substitutional silicon defect (Si_C) near the SiO2-on-SiC interface (4H polytype, (11-20) plane), 0.5 Å into the 4H-SiC from interface 1, at a site bonded to 4 Si | HSE06 hybrid DFT (remark: one site in one model; involves a charge that breaks a bond of the interface's own) | total spin magnetic moment (q = +1): 1 μB | distance from the Si atom to its nearest bonded neighbor, O, in the +1 charge state: 1.630 Å | IAO charge of the Si atom, charge state +1: 0.81 e | maximum Hirshfeld spin moment on a single atom (Si), charge state +1: 0.30 μB